{"formula": "Ni7Pt5(001) slab", "sg": "#12", "case": "5.5 Å film", "xc": "HSE06", "remark": "doubtful: the cells may be in different spin or electronic states, so their differences needn't come from the stated change", "E_vac − EF [eV]": 4.8}
{"formula": "GaAlAs2", "sg": "Pm", "case": "neutral Ga vacancy (site 1 of 3), 48-atom cell, from the pure elements", "xc": "PET-OMAD-S+D3(BJ) (machine-learned potential)", "formation energy E_f [eV]": 3.2}
{"formula": "AlFeMnMo(110) slab", "sg": "#216", "case": "8.2 Å film", "xc": "PBEsol", "specific surface energy [J/m2]": 2.8}
{"formula": "GaNi2Sc2Si", "sg": "#12", "xc": "r2SCAN+rVV10", "DOS within ~0.4 eV of EF [states/eV per atom]": 0.651}
{"formula": "FeMnB2", "sg": "#38", "case": "neutral Fe antisite on the Mn site, 24-atom cell", "xc": "HSE06", "DOS within ~0.4 eV of EF [states/eV per atom]": 0.207, "spin polarization P close to the Fermi level [%]": -8.32, "net magnetic moment of the simulation cell (spin only) [Bohr magnetons]": 29.84, "largest local magnetic moment (spin contribution) [Bohr magnetons]": 2.992}
{"formula": "Ti2SiAsTe2", "case": "neutral As antisite on the Ti site in a sheet, 24-atom cell", "xc": "HSE06", "DOS within ~0.4 eV of EF [states/eV per atom]": 0.267}
{"formula": "Sc3P2", "sg": "Pnma", "case": "(010) surface, 5.6 Å film", "xc": "PBEsol", "E_vac − EF [eV]": 3.5}
{"formula": "CoBaSeSO8", "sg": "#8", "xc": "PET-OMat-S (machine-learned potential)", "G_Hill [GPa]": 20.18, "Young's modulus E in the Hill approximation [GPa]": 52.82, "highest phonon frequency at q = 0 for the cell used in the calculation [cm⁻¹]": 1114, "enthalpy of mixing ΔH_mix from the C2/m end members BaCoS2O8 and BaCoSe2O8 [meV per atom]": 4.654, "Poisson's ratio (Voigt–Reuss–Hill average)": 0.309, "speed of sound (longitudinal, polycrystalline) [km/s]": 4.305}
{"formula": "SnAg4Pd", "case": "film with its surfaces parallel to the (100) planes, about 9 Å thick (on the ordered crystal's own axes)", "xc": "PBEsol", "remark": "doubtful", "DOS within ~0.2 eV of EF [states/eV per atom]": 0.239}
{"formula": "GaCo2CrC", "sg": "#123", "case": "neutral vacant C site, 30-atom cell, from the pure elements", "xc": "PET-OMat-S (machine-learned potential)", "formation energy E_f [eV]": 0.5}
{"formula": "BaSrAs4F16", "sg": "C2/m", "xc": "rev-vdW-DF2", "ΔEf [eV atom⁻¹]": -2.6}
{"formula": "Zr3TiAs4", "sg": "P3m1", "case": "neutral Ti vacancy, 32-atom cell", "xc": "optB86b-vdW", "DOS within ~0.4 eV of EF [states/eV per atom]": 0.449}
{"formula": "RhTi2", "sg": "#139", "case": "Nb replacing Ti, 10% Nb", "xc": "PBEsol", "DOS within ~0.4 eV of EF [states/eV per atom]": 0.633}
{"formula": "Pt5Ta", "case": "film with its surfaces parallel to the (110) planes, about 14 Å thick ({311} on the underlying cubic axes), with Pd for the outermost Pt", "xc": "BEEF-vdW", "E_vac − EF [eV]": 5.1}
{"formula": "Al2Mo3C", "sg": "#213", "case": "Cd replacing Al, 1 in 8", "xc": "PET-MAD-S 1.6 (machine-learned potential)", "substitution energy [eV]": 1.4}
{"formula": "GaNb5Sb2", "sg": "#15", "case": "neutral Nb antisite on the Sb site, 32-atom cell", "xc": "BEEF-vdW", "DOS within ~0.4 eV of EF [states/eV per atom]": 0.670}
{"formula": "Ba3MnGe2O8", "sg": "P-3m1", "xc": "LDA+U", "largest local magnetic moment (spin contribution) [Bohr magnetons]": 4.520}
{"formula": "Zn2CdMgSe4(010) slab", "sg": "#8", "case": "6.2 Å film", "xc": "PBEsol", "ionisation energy [eV]": 5.7}
{"formula": "CrVGe2O8", "sg": "#44", "xc": "MACE-MPA-0 (machine-learned potential)", "V/N [Å3/atom]": 10}
{"formula": "MoCrAs2(010) slab", "sg": "#26", "case": "6.2 Å film", "xc": "HSEsol", "remark": "doubtful: it includes the strain energy of another functional's geometry", "specific surface energy [J/m2]": 2.6}
{"formula": "W7Ag", "sg": "Cmmm", "case": "(010) surface, 8.9 Å film", "xc": "EAM (force field)", "specific surface energy [J/m2]": 2.3}
{"formula": "AuNiY", "sg": "#14", "xc": "r2SCAN+SOC", "DOS within ~0.4 eV of EF [states/eV per atom]": 0.641}
{"formula": "SnZr2(100) slab", "sg": "#129", "case": "8.1 Å film", "xc": "HSE06", "theoretical electronic band gap [eV]": 0.0}
{"formula": "YFePdSi2", "sg": "I-4m2", "case": "(100) surface, 5.9 Å film", "xc": "HSE06", "theoretical electronic band gap [eV]": 0.0}
{"formula": "RuCaO4", "sg": "#80", "case": "neutral vacant O site, 24-atom cell, from the pure elements", "xc": "MACE-MPA-0 (machine-learned potential)", "formation energy E_f [eV]": 2.2}
{"formula": "VNi3RuSi3", "sg": "I212121", "xc": "PET-OMat-S (machine-learned potential)", "ΔEf [eV atom⁻¹]": -0.4}
{"formula": "Sn2RuLa6(10-10) slab", "sg": "#189", "case": "21.8 Å film", "xc": "r2SCAN+SOC", "DOS within ~0.2 eV of EF [states/eV per atom]": 1.022}
{"formula": "PtAg3", "sg": "C2/m", "case": "(010) surface, 4.2 Å film", "xc": "LDA", "DOS within ~0.2 eV of EF [states/eV per atom]": 0.472}
{"formula": "Ca2Cs2PSb", "sg": "#99", "xc": "PET-OMat-S (machine-learned potential)", "G_Hill [GPa]": 10.03, "Young's modulus E in the Hill approximation [GPa]": 25.10, "C11 [GPa]": 37.64, "C12 [GPa]": 6.34, "C13 [GPa]": 10.02, "C33 [GPa]": 24.97}
{"formula": "RuCr3V4", "sg": "#47", "case": "neutral interstitial O, 32-atom cell", "xc": "PBEsol", "DOS within ~0.4 eV of EF [states/eV per atom]": 0.676}
{"formula": "Al3NiPt", "sg": "#156", "case": "neutral vacant Al site (site 6 of 9), 45-atom cell, from the pure elements", "xc": "HSE06", "remark": "doubtful: it includes the strain energy of another functional's geometry", "formation energy E_f [eV]": 3.0}
{"formula": "AgMg3Au2Pt2", "sg": "#166", "xc": "MACE-MPA-0 (machine-learned potential)", "compression modulus [GPa]": 99}